Compound	Space group	Theory	Result
C3H11MnNO8P2	P-1	r2SCAN+U+rVV10 shifted to the HSE06 gap	n<sub>∞</sub> 1.63; electronic part of the relative permittivity (ε<sub>el</sub>) 2.65; index of refraction at 589 nm 1.64; long-wavelength Δn 0.027; birefringence Δn at 589 nm 0.028; Abbe number (ν<sub>d</sub>) 68
CaMg<sub>5</sub>Se<sub>6</sub>	C2/m	r2SCAN shifted to the HSE06 gap	n<sub>∞</sub> 2.41; electronic part of the relative permittivity (ε<sub>el</sub>) 5.79; index of refraction at 589 nm 2.53; long-wavelength Δn 0.002; birefringence Δn at 589 nm 0.003; Abbe number (ν<sub>d</sub>) 16
C13H8ClF2NO	P-1	r2SCAN+rVV10 shifted to the HSE06 gap	n<sub>∞</sub> 1.81; electronic part of the relative permittivity (ε<sub>el</sub>) 3.29; index of refraction at 589 nm 1.87; long-wavelength Δn 0.433; birefringence Δn at 589 nm 0.498; Abbe number (ν<sub>d</sub>) 19
Ba<sub>3</sub>ScNp<sub>2</sub>O<sub>9</sub>	Cm	r2SCAN shifted to the HSE06 gap	n<sub>∞</sub> 2.03; electronic part of the relative permittivity (ε<sub>el</sub>) 4.12; index of refraction at 589 nm 2.08; long-wavelength Δn 0.020; birefringence Δn at 589 nm 0.024; direct-transition absorption onset at α = 1 × 10⁴ cm⁻¹ 3.30 eV
LaCu3Cr4O12	Im-3	r2SCAN+U shifted to the HSE06 gap	n<sub>∞</sub> 3.00; electronic part of the relative permittivity (ε<sub>el</sub>) 9.02; index of refraction at 589 nm 3.67; direct-transition absorption onset at α = 1 × 10⁴ cm⁻¹ 1.80 eV; calculated E<sub>onset</sub> − E<sub>g</sub> 0.08 eV; direct-transition absorption onset at α = 10 × 10⁴ cm⁻¹ 1.82 eV
AgScCr2O8	I-4m2	r2SCAN shifted to the HSE06 gap	n<sub>∞</sub> 2.48; electronic part of the relative permittivity (ε<sub>el</sub>) 6.13; index of refraction at 589 nm 2.82; long-wavelength Δn 0.098; birefringence Δn at 589 nm 0.074; direct-transition absorption onset at α = 1 × 10⁴ cm⁻¹ 2.20 eV
K<sub>2</sub>CaCd<sub>2</sub>S<sub>4</sub>	C2/m	r2SCAN+rVV10 shifted to the HSE06 gap	n<sub>∞</sub> 2.11; electronic part of the relative permittivity (ε<sub>el</sub>) 4.43; index of refraction at 589 nm 2.20; long-wavelength Δn 0.054; birefringence Δn at 589 nm 0.063; direct-transition absorption onset at α = 1 × 10⁴ cm⁻¹ 2.98 eV
Gd2H4Se	R-3m	r2SCAN shifted to the HSE06 gap	n<sub>∞</sub> 2.63; electronic part of the relative permittivity (ε<sub>el</sub>) 6.90; index of refraction at 589 nm 2.85; long-wavelength Δn 0.092; birefringence Δn at 589 nm 0.173; direct-transition absorption onset at α = 1 × 10⁴ cm⁻¹ 2.56 eV
MgGaTiO<sub>4</sub>	P4<sub>1</sub>22	r2SCAN+U shifted to the HSE06 gap	n<sub>∞</sub> 1.95; electronic part of the relative permittivity (ε<sub>el</sub>) 3.79; index of refraction at 589 nm 2.00; long-wavelength Δn 0.004; birefringence Δn at 589 nm 0.000; direct-transition absorption onset at α = 1 × 10⁴ cm⁻¹ 2.71 eV
Cu<sub>2</sub>MgSiSeS<sub>3</sub>	Cm	r2SCAN shifted to the HSE06 gap	n<sub>∞</sub> 2.44; electronic part of the relative permittivity (ε<sub>el</sub>) 5.95; index of refraction at 589 nm 2.58; long-wavelength Δn 0.082; birefringence Δn at 589 nm 0.105; direct-transition absorption onset at α = 1 × 10⁴ cm⁻¹ 2.81 eV
C<sub>24</sub>H<sub>16</sub>Cl<sub>2</sub>Cu<sub>2</sub>N<sub>2</sub>O<sub>2</sub>	P-1	r2SCAN+rVV10 shifted to the HSE06 gap	n<sub>∞</sub> 2.04; electronic part of the relative permittivity (ε<sub>el</sub>) 4.18; index of refraction at 589 nm 2.37; long-wavelength Δn 0.719; birefringence Δn at 589 nm 1.250; direct-transition absorption onset at α = 1 × 10⁴ cm⁻¹ 2.23 eV
EuFe<sub>2</sub>Cl<sub>8</sub>	P2/c	r2SCAN+U+rVV10 shifted to the HSE06 gap	n<sub>∞</sub> 2.14; electronic part of the relative permittivity (ε<sub>el</sub>) 4.60; index of refraction at 589 nm 1.34; long-wavelength Δn 0.429; birefringence Δn at 589 nm 0.671; direct-transition absorption onset at α = 1 × 10⁴ cm⁻¹ 1.19 eV
RbVBr3	P63cm	r2SCAN+U+rVV10 shifted to the HSE06 gap	n<sub>∞</sub> 1.83; electronic part of the relative permittivity (ε<sub>el</sub>) 3.34; index of refraction at 589 nm 1.86; long-wavelength Δn 0.043; birefringence Δn at 589 nm 0.049; Abbe number (ν<sub>d</sub>) 33
cesium hexafluorophosphate	R-3m	r2SCAN shifted to the HSE06 gap	n<sub>∞</sub> 1.38; electronic part of the relative permittivity (ε<sub>el</sub>) 1.92; index of refraction at 589 nm 1.39; long-wavelength Δn 0.000; birefringence Δn at 589 nm 0.000; Abbe number (ν<sub>d</sub>) 120
ordered Ta<sub>0.5</sub>Nb<sub>0.5</sub>Se<sub>2</sub>	P-6m2	r2SCAN+rVV10 shifted to the HSE06 gap	n<sub>∞</sub> 4.72; electronic part of the relative permittivity (ε<sub>el</sub>) 22.3; index of refraction at 589 nm 2.94; long-wavelength Δn 1.382; birefringence Δn at 589 nm 0.681; direct-transition absorption onset at α = 1 × 10⁴ cm⁻¹ 0.55 eV
Na<sub>3</sub>MoF<sub>7</sub>	Cm	r2SCAN+U shifted to the HSE06 gap	n<sub>∞</sub> 1.48; electronic part of the relative permittivity (ε<sub>el</sub>) 2.20; index of refraction at 589 nm 1.50; long-wavelength Δn 0.026; birefringence Δn at 589 nm 0.029; Abbe number (ν<sub>d</sub>) 52
copper(II) selenate	Pnma	r2SCAN shifted to the HSE06 gap	n<sub>∞</sub> 1.87; electronic part of the relative permittivity (ε<sub>el</sub>) 3.48; index of refraction at 589 nm 1.91; long-wavelength Δn 0.036; birefringence Δn at 589 nm 0.040; Abbe number (ν<sub>d</sub>) 27
Ba<sub>3</sub>PdBi<sub>2</sub>	Pnma	r2SCAN shifted to the HSE06 gap + SOC	n<sub>∞</sub> 3.73; electronic part of the relative permittivity (ε<sub>el</sub>) 13.9; index of refraction at 589 nm 3.56; long-wavelength Δn 0.300; birefringence Δn at 589 nm 0.229; direct-transition absorption onset at α = 1 × 10⁴ cm⁻¹ 0.53 eV
SrCaAgBi	F-43m	r2SCAN+rVV10 shifted to the HSE06 gap	n<sub>∞</sub> 8.10; electronic part of the relative permittivity (ε<sub>el</sub>) 65.6; index of refraction at 589 nm 3.24; direct-transition absorption onset at α = 1 × 10⁴ cm⁻¹ 0.17 eV; calculated E<sub>onset</sub> − E<sub>g</sub> 0.01 eV; direct-transition absorption onset at α = 10 × 10⁴ cm⁻¹ 0.47 eV
Bi<sub>2</sub>PdZrO<sub>6</sub>	C2	r2SCAN shifted to the HSE06 gap	n<sub>∞</sub> 2.47; electronic part of the relative permittivity (ε<sub>el</sub>) 6.10; index of refraction at 589 nm 2.61; long-wavelength Δn 0.063; birefringence Δn at 589 nm 0.092; Abbe number (ν<sub>d</sub>) 12
FrLiMgS<sub>2</sub>	I-4m2	r2SCAN+rVV10 shifted to the HSE06 gap	n<sub>∞</sub> 1.98; electronic part of the relative permittivity (ε<sub>el</sub>) 3.94; index of refraction at 589 nm 2.04; long-wavelength Δn 0.007; birefringence Δn at 589 nm 0.007; Abbe number (ν<sub>d</sub>) 24
KSnSb	P6<sub>3</sub>mc	r2SCAN+rVV10 shifted to the HSE06 gap	n<sub>∞</sub> 3.22; electronic part of the relative permittivity (ε<sub>el</sub>) 10.3; index of refraction at 589 nm 4.41; long-wavelength Δn 0.474; birefringence Δn at 589 nm 1.421; direct-transition absorption onset at α = 1 × 10⁴ cm⁻¹ 1.35 eV
C4H4Ag2O4S	P21/c	r2SCAN+rVV10 shifted to the HSE06 gap	n<sub>∞</sub> 1.89; electronic part of the relative permittivity (ε<sub>el</sub>) 3.56; index of refraction at 589 nm 1.93; long-wavelength Δn 0.145; birefringence Δn at 589 nm 0.155; Abbe number (ν<sub>d</sub>) 32
Cd<sub>2</sub>SbBr	I-42d	r2SCAN+rVV10 shifted to the HSE06 gap	n<sub>∞</sub> 2.68; electronic part of the relative permittivity (ε<sub>el</sub>) 7.19; index of refraction at 589 nm 3.04; long-wavelength Δn 0.212; birefringence Δn at 589 nm 0.362; direct-transition absorption onset at α = 1 × 10⁴ cm⁻¹ 1.35 eV
NH<sub>4</sub>Sn(SO<sub>4</sub>)F	P2<sub>1</sub>/c	r2SCAN+rVV10 shifted to the HSE06 gap	n<sub>∞</sub> 1.68; electronic part of the relative permittivity (ε<sub>el</sub>) 2.83; index of refraction at 589 nm 1.71; long-wavelength Δn 0.050; birefringence Δn at 589 nm 0.059; Abbe number (ν<sub>d</sub>) 37
TlW(PO<sub>4</sub>)<sub>2</sub>	P-1	r2SCAN+U shifted to the HSE06 gap	n<sub>∞</sub> 1.94; electronic part of the relative permittivity (ε<sub>el</sub>) 3.76; index of refraction at 589 nm 1.95; long-wavelength Δn 0.047; birefringence Δn at 589 nm 0.228; direct-transition absorption onset at α = 1 × 10⁴ cm⁻¹ 1.82 eV
KBeVSe<sub>3</sub>	Cmcm	r2SCAN shifted to the HSE06 gap	n<sub>∞</sub> 2.68; electronic part of the relative permittivity (ε<sub>el</sub>) 7.18; index of refraction at 589 nm 2.31; long-wavelength Δn 0.766; birefringence Δn at 589 nm 0.727; direct-transition absorption onset at α = 1 × 10⁴ cm⁻¹ 1.28 eV
LiScPdSn	F-43m	r2SCAN shifted to the HSE06 gap	n<sub>∞</sub> 4.31; electronic part of the relative permittivity (ε<sub>el</sub>) 18.6; index of refraction at 589 nm 4.46; direct-transition absorption onset at α = 1 × 10⁴ cm⁻¹ 1.17 eV; calculated E<sub>onset</sub> − E<sub>g</sub> 0.57 eV; direct-transition absorption onset at α = 10 × 10⁴ cm⁻¹ 1.19 eV
NaNi(CO3)(SO4)	P21	r2SCAN+U shifted to the HSE06 gap	n<sub>∞</sub> 1.75; electronic part of the relative permittivity (ε<sub>el</sub>) 3.07; index of refraction at 589 nm 2.01; long-wavelength Δn 0.456; birefringence Δn at 589 nm 0.937; direct-transition absorption onset at α = 1 × 10⁴ cm⁻¹ 2.27 eV
Na2ZnCl2F2	C2/m	r2SCAN shifted to the HSE06 gap	n<sub>∞</sub> 1.60; electronic part of the relative permittivity (ε<sub>el</sub>) 2.56; index of refraction at 589 nm 1.62; long-wavelength Δn 0.069; birefringence Δn at 589 nm 0.075; Abbe number (ν<sub>d</sub>) 51
CsZnPdF5	Imma	r2SCAN shifted to the HSE06 gap	n<sub>∞</sub> 1.62; electronic part of the relative permittivity (ε<sub>el</sub>) 2.63; index of refraction at 589 nm 1.64; long-wavelength Δn 0.049; birefringence Δn at 589 nm 0.058; Abbe number (ν<sub>d</sub>) 35
LaScS<sub>3</sub>	Pnma	r2SCAN shifted to the HSE06 gap	n<sub>∞</sub> 2.74; electronic part of the relative permittivity (ε<sub>el</sub>) 7.51; index of refraction at 589 nm 3.03; long-wavelength Δn 0.060; birefringence Δn at 589 nm 0.071; direct-transition absorption onset at α = 1 × 10⁴ cm⁻¹ 2.44 eV